{"compound": "P4mm BaTiO₃(110)/I4̄2d ZnSiAs₂(110) stack", "method": "r2SCAN+rVV10", "work of separation [J/m²]": 1.35, "shortest distance across [Å]": 1.69, "interface dipole [eV]": -1.69}
{"compound": "Pnma GdScO₃(001)/Pm3̄m ScF₃(110) stack", "method": "r2SCAN+rVV10", "work of separation [J/m²]": 2.42, "shortest distance across [Å]": 1.96, "interface dipole [eV]": -2.56}
{"compound": "P63/mmc GaS(0001) on P-3m1 SrZn2P2(0001)", "method": "r2SCAN+rVV10", "work of separation [J/m²]": 0.295, "shortest distance across [Å]": 2.97, "interface dipole [eV]": -0.427}
{"compound": "Fm3̄m NdSb(100)/Pm3̄m PbTiO₃(100) stack", "method": "r2SCAN+rVV10", "remark": "this method failed a lab check: work of separation", "work of separation [J/m²]": 0.860}
{"compound": "P4̄3m Cu₃VS₄(110)/Ia3̄ In₂O₃(110) stack", "method": "r2SCAN+rVV10", "work of separation [J/m²]": 1.10, "shortest distance across [Å]": 1.86, "interface dipole [eV]": 0.203}
{"compound": "Ta(110)/Hf-terminated SrHfO₃(010)", "method": "r2SCAN+rVV10", "remark": "this method failed a lab check: a work of adhesion's change between two substrates", "work of separation [J/m²]": 1.93, "work of adhesion (at most twice the metal's surface energy) [J/m²]": 1.93, "contact angle [degrees]": 109}
{"compound": "P63/mmc Nb2GaC(0001) on P-6m2 WC(10-11)", "method": "r2SCAN+rVV10", "work of separation [J/m²]": 5.47, "shortest distance across [Å]": 2.36, "contact potential [eV]": 0.587}
{"compound": "Fm3̄m AgCl(110)/I4̄2d CuGaS₂(101) stack, fit 2", "method": "r2SCAN+rVV10", "work of separation [J/m²]": 0.811, "shortest distance across [Å]": 2.23, "interface dipole [eV]": -0.510}
{"compound": "P6₃/mmc InGaO₃(0001)/C2/c Ta₂O₅(100) stack", "method": "r2SCAN+rVV10", "work of separation [J/m²]": 1.22, "shortest distance across [Å]": 1.86, "interface dipole [eV]": 0.677}
{"compound": "P3̄m1 SrMg₂As₂(0001)/P4̄m2 AlInP₂(100) [zincblende (110)] stack, fit 2", "method": "r2SCAN+rVV10", "work of separation [J/m²]": 0.919, "shortest distance across [Å]": 2.47, "interface dipole [eV]": -1.29}
{"compound": "Pm3̄m LiTl(100)/Pm3̄m TiIr₃(100) stack", "method": "r2SCAN+rVV10", "work of separation [J/m²]": 3.12, "shortest distance across [Å]": 2.52, "contact potential [eV]": -2.30}
{"compound": "P3₁21 Te(101̄0)/P4̄2₁m BaSe₃(100) stack", "method": "r2SCAN+rVV10", "work of separation [J/m²]": 0.262, "shortest distance across [Å]": 2.94, "interface dipole [eV]": -0.0681}